{"compound": "ZnPd", "system": "film with its surfaces parallel to the (101) planes, thickness ≈ 9 Å, Mg substituted for the outermost Zn", "method": "DFT-LDA", "DOS within ~0.2 eV of E_F [states/eV per atom]": 0.309}
{"compound": "orthorhombic Zn2CdMgO4", "space_group": "Amm2", "system": "(010) surface plane, 11.8 Å thick film", "method": "PET-OMAD-S (machine-learned potential)", "surface energy σ [J m-2]": 2.43}
{"compound": "CdZnSn2O6", "space_group": "R3", "method": "rev-vdW-DF2", "calculated largest gap near E_F [eV]": 1.279, "calculated HOMO-LUMO gap [eV]": 1.279}
{"compound": "trigonal MoWN2", "space_group": "P3m1", "method": "PET-OMat-S (machine-learned potential)", "second-order elastic constant C44 [GPa]": 209.2, "Poisson's ratio (Voigt–Reuss–Hill average)": 0.264}